Simulation summary

ZrAg4 [I4/m] by r²SCAN → interband imaginary permittivity ε″ at 0.5 eV 27, interband imaginary permittivity ε″ at 0.75 eV 25, interband imaginary permittivity ε″ at 1 eV 34, interband imaginary permittivity ε″ at 1.25 eV 40, interband imaginary permittivity ε″ at 1.5 eV 33, interband imaginary permittivity ε″ at 2 eV 19